Calculated properties

When W3Mo2Cr (Cmmm) is calculated with r2SCAN, the Vzz(Cr) is -0.67 ×10²¹ V/m², the asymmetry parameter η of the Cr EFG tensor is 0.02, the Cr quadrupolar coupling constant CQ (absolute value) is 2.43 MHz and the maximum chromium nuclear quadrupole resonance (NQR) frequency is 1.21 MHz.